First-principles data

Calculations on the reaction Si-H + H2S → Si-SH + H2 of one molecule with one Si-H bond in Si36N22C28H54 model of a-SiCN:H at 39 at% H (at one 1.49 Å bond picked as typical, with the attacked Si bonded to H at 1.49, N at 1.73, N at 1.78 and C at 1.95 Å, and the leaving H to 1 Si, at the transition state) with r²SCAN+rVV10 (remark: the glass is a bond-switching model) yield an imaginary wavenumber with the rest of the glass held still of 522 cm-1, a distance from the attacked Si to the leaving H of 1.82 Å, a distance from the attacked Si to the molecule's S of 2.75 Å, a distance from the molecule's S to the transferred H of 2.06 Å and a distance from the leaving H to the transferred H of 0.84 Å.